First-principles data

HISS gives the (11-20) surface of FrYO2 (P63/mmc) (3.5 Å film) a theoretical lowest direct band-gap energy E_dir of 4.231 eV.
DFT-HSE06 predicts that the (11-20) surface of SrInAlGe2 (P3m1) (6.5 Å film) has a theoretical lowest direct band-gap energy E_dir of 0.212 eV.
HISS gives the (010) surface of orthorhombic Cs2AgVS4 (Fddd) (13.9 Å film) a theoretical lowest direct band-gap energy E_dir of 2.487 eV.
DFT-PBEsol predicts that the (010) surface of SiSn (Pnnm) (12.7 Å film, hydrogen-capped) has a theoretical lowest direct band-gap energy E_dir of 0.832 eV.
DFT-HSE06 gives the (100) surface of Zn3SSe2 (I-4m2) (3.9 Å film) a theoretical lowest direct band-gap energy E_dir of 3.482 eV.
sX-LDA predicts that the (010) surface of orthorhombic MgZn2S3 (Imm2) (17.4 Å film) has a theoretical lowest direct band-gap energy E_dir of 3.357 eV.
DFT-HSE06 predicts that the (100) surface of tetragonal Hf2NiSi2 (P4/mbm) (6.1 Å film) has a theoretical lowest direct band-gap energy E_dir of 0.311 eV.
HSE12 predicts that orthorhombic Rb2AgNbS4 (Fddd) has a theoretical lowest direct band-gap energy E_dir of 3.491 eV.
DFT-HSE06 predicts that the (101) surface of tetragonal ScCuOS (P4/nmm) (16.5 Å film) has a theoretical lowest direct band-gap energy E_dir of 2.686 eV.
DFT-HSE06 predicts that the (11-20) surface of rhombohedral Cd3Zn2Se2Te3 (R3m) (6.5 Å film) has a theoretical lowest direct band-gap energy E_dir of 2.319 eV.
DFT-HSE06 gives the (010) surface of orthorhombic MgHg2Te3 (Imm2) (13.8 Å film) a theoretical lowest direct band-gap energy E_dir of 1.548 eV.
r2SCAN+rVV10 predicts that the (100) surface of tetragonal LiAgMoO4 (I-4) (12.6 Å film) has a theoretical lowest direct band-gap energy E_dir of 3.255 eV.
DFT (LDA) predicts that rhombohedral CaS2C2O6F6 (R-3) (remark: doubtful: it relaxed to a cell whose proportions differ from the given one's by over 8%) has a theoretical lowest direct band-gap energy E_dir of 6.946 eV.
DFT-HSE06 predicts that the (100) surface of BaZnOS (Pca21) (9.4 Å film) has a theoretical lowest direct band-gap energy E_dir of 3.238 eV.
r2SCAN+rVV10+SOC gives the (010) surface of monoclinic SrTaF7 (P21/m) (10.8 Å film) a theoretical lowest direct band-gap energy E_dir of 5.889 eV.
HISS+SOC gives the (11-20) surface of CsBr3 (R-3m) (16.0 Å film) a theoretical lowest direct band-gap energy E_dir of 3.559 eV.
DFT-HSE06 gives the (11-20) surface of wurtsalt ZnZrN2 (9.8 Å film) a theoretical lowest direct band-gap energy E_dir of 3.300 eV.
DFT-HSE06 gives the (11-20) surface of trigonal MgTlO6I (P312) (5.2 Å film) a theoretical lowest direct band-gap energy E_dir of 3.154 eV.
DFT-HSE06 gives the (110) surface of Cs5H4Br (C2/m) (13.0 Å film) a theoretical lowest direct band-gap energy E_dir of 2.917 eV.
r2SCAN+SOC gives the (11-20) surface of hexagonal CsZnAs (P-6m2) (10.6 Å film) a theoretical lowest direct band-gap energy E_dir of 1.442 eV.
HISS+SOC gives the (11-20) surface of hexagonal BaCaAs2 (P-6m2) (9.4 Å film) a theoretical lowest direct band-gap energy E_dir of 0.761 eV.
DFT-HSE06 gives the (010) surface of monoclinic Mg2CdHgSe4 (Cm) (8.6 Å film) a theoretical lowest direct band-gap energy E_dir of 2.571 eV.
DFT-PBEsol gives the (001) surface of orthorhombic CaZrO3 (8.3 Å film) a theoretical lowest direct band-gap energy E_dir of 3.736 eV.
PBEsol+U predicts that triclinic MgTiO3 (P-1) has a theoretical lowest direct band-gap energy E_dir of 3.909 eV. In experiments on MgTiO3 (geikielite, R-3), the band gap is 3.7 eV.